Simulation summary

Within r²SCAN+rVV10 on rev-vdW-DF2 geometries, one Ta atom on free-standing monolayer 1H-NbS2 with two S vacancies, one in each face and as close as they can be (remark: this method missed its lab check; includes a lasting relaxation of the sheet; at its deepest site the atom has taken the place of one Nb, which it pushed off; noisy, as this method makes the sheet falsely magnetic) is found to have an adsorption energy at the most stable site, relative to the isolated atom (positive = bound) of 7.84 eV and a most favorable site energy, adatom on the perfect sheet as reference of -0.41 eV.

A pair of substitutional Ta and F atoms on the Cu sublattice of Cu in No. 225 (108-site supercell, pair separation 4.44 Å, ideal site separation 4.37 Å, 1 common host neighbor) was studied in DFT-r2SCAN (remark: this method missed its lab check on indium's pairs in Cu and Ag; the interaction reaches far, so further shells and periodic images may matter), where its E_bind (> 0 attractive, < 0 repulsive) equals 0.077 eV.

Within PBEsol on rescaled r²SCAN geometries, the complex of two arsenic atoms replacing two silicon atoms in NiSi in No. 62 (MnP-type, supercell with 96 lattice sites, 3.19 Å apart after relaxation, sites 3.16 Å apart in the perfect lattice, 2 host neighbours in common) (remark: not checked against measurements) is found to have an E_bind (> 0 attractive, < 0 repulsive) of 0.021 eV.

Within r²SCAN+rVV10, single Sc atom on freestanding h-BN monolayer with a 21.8° tilt grain boundary of pentagon-heptagon (5-7) pairs containing N-N bonds (remark: this method missed its lab check) is found to have an adsorption energy at the most stable site, relative to the isolated atom (positive = bound) of 3.68 eV, an energy at the most stable site relative to bulk Sc of 0.52 eV and a most favorable site energy, adatom on the perfect sheet as reference of -3.03 eV.

The W_Ru-O_i pair in Ru in No. 194 (96-atom host supercell, defects separated by 1.92 Å, no host atom adjacent to both, 3 ruthenium atoms next to the oxygen) was studied in DFT-r2SCAN (remark: not checked against measurements; the interaction reaches far, so further shells and periodic images may matter), where its E_bind (> 0 attractive, < 0 repulsive) equals 0.378 eV.

Within PBEsol on rescaled r²SCAN geometries, the Co_Al-O_i pair in Al in No. 225 (108-atom host supercell, defects separated by 2.10 Å, no host atom adjacent to both, 3 aluminum atoms next to the oxygen) (remark: not checked against measurements; too high if the lone guest has a lower state with a moment) is found to have an E_bind (> 0 attractive, < 0 repulsive) of -0.385 eV.

one Br atom on free-standing monolayer h-BN with a six-atom hole (one ring) whose 6 rim atoms each carry one H was studied in rev-vdW-DF2 on r²SCAN+rVV10 geometries (remark: barely checked against measurements), where its adsorption energy at the most favorable site (isolated-atom reference, positive if exothermic) equals 0.69 eV, its deepest-site energy referenced to half the gas-phase Br2 energy, negative if favorable equals 0.55 eV and its lowest-energy-site energy relative to adsorption on the pristine layer equals -0.10 eV.

a free-standing 1H-WS2 monolayer with one top-face S monovacancy and a single Cl atom on the sheet was studied in rev-vdW-DF2 on r²SCAN+rVV10 geometries (remark: barely checked against measurements), where its adsorption energy at the most favorable site (isolated-atom reference, positive if exothermic) equals 2.86 eV, its deepest-site energy referenced to half the gas-phase Cl2 energy, negative if favorable equals -1.44 eV and its lowest-energy-site energy relative to adsorption on the pristine layer equals -1.90 eV.

lone titanium adatom on suspended monolayer 1H-MoTe2 with one oxygen dopant replacing an Te atom of the upper face was studied in RPBE on r²SCAN+rVV10 geometries (remark: the same calculation in r2SCAN+rVV10 missed its lab check; at its deepest site the atom has taken the place of one Mo, which it pushed off), where its adsorption energy at the most stable site, relative to the isolated atom (positive = bound) equals 4.71 eV and its most favorable site energy, adatom on the perfect sheet as reference equals -3.27 eV.

Within rev-vdW-DF2 on r²SCAN+rVV10 geometries, a single Br atom on suspended graphene containing a hexavacancy (one C6 ring removed) (remark: barely checked against measurements; a lower site may be missing) is found to have an adsorption energy at the most favorable site (isolated-atom reference, positive if exothermic) of 4.77 eV, a deepest-site energy referenced to half the gas-phase Br2 energy, negative if favorable of -3.53 eV and a lowest-energy-site energy relative to adsorption on the pristine layer of -3.91 eV.

Within DFT-r2SCAN, a pair of substitutional Si and Cl atoms on the Mo sublattice of Mo in No. 229 (supercell with 108 lattice sites) (remark: this method missed its lab check on indium's pairs in Cu and Ag; may not be converged with the k-mesh) is found to have a binding energy of the lowest-energy configuration found (positive = attractive) of 0.052 eV.

single Mo adatom on a free-standing pristine 1T-PtSe2 monolayer was studied in RPBE on r²SCAN+rVV10 geometries (remark: the same calculation in r2SCAN+rVV10 missed its lab check; may not be converged; at its deepest site the atom has taken the place of one Pt, which it pushed off), where its adsorption energy at the most stable site, relative to the isolated atom (positive = bound) equals 3.60 eV.

Within RPBE on r²SCAN+rVV10 geometries, single Cs atom on unsupported 1H-phase MoTe2 monolayer with one Mo atom removed (remark: the same calculation in r2SCAN+rVV10 missed its lab check) is found to have an adsorption energy at the most stable site, relative to the isolated atom (positive = bound) of 1.98 eV, a ΔE_TS for atom permeation, referenced to the gas-phase atom of 2.42 eV, a most favorable site energy, adatom on the perfect sheet as reference of -1.03 eV and a transition-state energy of through-layer migration, adatom on the pristine layer as reference of 3.37 eV.

Y (single atom) / free-standing pristine 1L 1H-MoTe2 was studied in RPBE on r²SCAN+rVV10 geometries (remark: the same calculation in r2SCAN+rVV10 missed its lab check; at its deepest site the atom has taken the place of one Mo, which it pushed off), where its adsorption energy at the most stable site, relative to the isolated atom (positive = bound) equals 2.20 eV.

The Mn-H pair (Mn on Ir's site and interstitial H) in Ir in Fm-3m (108-site supercell, 1.98 Å apart, sharing 4 host neighbours, H beside 5 Ir) was studied in DFT-r2SCAN (remark: not checked against measurements), where its E_bind (> 0 attractive, < 0 repulsive) equals 0.165 eV.

Within rev-vdW-DF2 on r²SCAN+rVV10 geometries, one H atom on free-standing monolayer 1H-MoS2 with O in place of one S of the upper face (remark: barely checked against measurements) is found to have an adsorption energy at the most favorable site (isolated-atom reference, positive if exothermic) of 1.29 eV, a deepest-site energy referenced to half the gas-phase H2 energy, negative if favorable of 1.14 eV and a lowest-energy-site energy relative to adsorption on the pristine layer of -0.50 eV.

Within RPBE on r²SCAN+rVV10 geometries, isolated Re atom on substrate-free 1T-HfSe2 single layer with a cross-layer Se vacancy pair on nearest-neighbour top and bottom sites (remark: the same calculation in r2SCAN+rVV10 missed its lab check; may not be converged; the empty opening is metastable) is found to have an adsorption energy at the most stable site, relative to the isolated atom (positive = bound) of 4.82 eV, a ΔE_TS for atom permeation, referenced to the gas-phase atom of -3.78 eV, a most favorable site energy, adatom on the perfect sheet as reference of -1.56 eV and a transition-state energy of through-layer migration, adatom on the pristine layer as reference of -0.53 eV.

Within RPBE on r²SCAN+rVV10 geometries, one Cd atom on a free-standing trigonal-prismatic (1H) MoTe2 monolayer lacking one Te atom in the upper face and the Te atom directly beneath it (remark: the same calculation in r2SCAN+rVV10 missed its lab check; at its deepest site the atom has taken the place of one Mo, which it pushed off) is found to have an adsorption energy at the most stable site, relative to the isolated atom (positive = bound) of -0.61 eV and a most favorable site energy, adatom on the perfect sheet as reference of 0.47 eV.

single Ga atom on suspended single-layer InSe with one V_Se in the top face was studied in rev-vdW-DF2 on r²SCAN+rVV10 geometries (remark: the same calculation in r2SCAN+rVV10 missed its lab check; a lower state that displaces an atom of the sheet isn't counted), where its adsorption energy at the most stable site, relative to the isolated atom (positive = bound) equals 1.70 eV and its most favorable site energy, adatom on the perfect sheet as reference equals -0.35 eV.

The complex of two titanium atoms replacing two rhodium atoms in Rh in No. 225 (108-site cell, d_pair = 3.78 Å, site-to-site distance 3.81 Å, 4 host neighbors in common) was studied in RPBE on rescaled r²SCAN geometries (remark: the same calculation in r2SCAN missed its lab check on indium's pairs in Cu and Ag; the interaction reaches far, so further shells and periodic images may matter), where its E_bind (> 0 attractive, < 0 repulsive) equals -0.068 eV.

Within HSE06-D3(BJ) on r²SCAN+rVV10 geometries, a single Si atom on free-standing monolayer hexagonal BN with a one-ring nanopore of six missing atoms, rimmed by 6 atoms each with one H (remark: barely checked against measurements; a lower state that displaces an atom of the sheet isn't counted) is found to have an adsorption energy at the most favorable site (isolated-atom reference, positive if exothermic) of 1.05 eV and a lowest-energy-site energy relative to adsorption on the pristine layer of -0.27 eV.

Within HSE06+rVV10 on r²SCAN+rVV10 geometries, single Ca atom on suspended single-layer InSe with one V_Se in the top face (remark: the same calculation in r2SCAN+rVV10 missed its lab check; a lower state that displaces an atom of the sheet isn't counted) is found to have an adsorption energy at the most stable site, relative to the isolated atom (positive = bound) of 2.98 eV and a most favorable site energy, adatom on the perfect sheet as reference of -1.85 eV.

Within DFT-r2SCAN, the Mn_Cu-H_i pair in CuAl2 in No. 140 (θ phase, supercell of 96 sites, pair separation 4.38 Å, no common host neighbour, H coordinated by 2 Al) (remark: not checked against measurements; the functionals find different magnetic states) is found to have an E_bind (> 0 attractive, < 0 repulsive) of -0.005 eV.

Within rev-vdW-DF2 on r²SCAN+rVV10 geometries, a single Na atom on unsupported pristine trigonal-prismatic (1H) monolayer WSe2 at 2% equibiaxial tensile strain (remark: the same calculation in r2SCAN+rVV10 missed its lab check) is found to have an adsorption energy at the most stable site, relative to the isolated atom (positive = bound) of 0.78 eV and a ΔE_TS for atom permeation, referenced to the gas-phase atom of 4.24 eV.